compound & system & functional & remark & decades of uptake selectivity, NiSi(010) over SiOCH, at 250 °C & decades of uptake selectivity, NiSi(010) over SiOCH, at 350 °C \\
\hline
bare NiSi(010), in the setting Pnma, whose b is the shortest axis versus methylated amorphous SiO2 (a model of SiOCH), with 2.8 Si-CH3 and 1.4 OH per nm² & initial uptake of bis(ethylcyclopentadienyl)ruthenium with no inhibitor, partial pressure of the precursor: 10 Pa & transition-state theory on r2SCAN+rVV10 (no better than guessing on published processes) & this method missed its lab check on sticking probabilities; first steps on ideal surfaces, not a film's selectivity; one patch of a glass that a learned potential made; the slab has a lower form; the slab may have a lower form; this approach missed its lab check on selectivity; uptake on NiSi(010) may be too high; uptake on SiOCH may be too high & 18.6 & 15.6 \\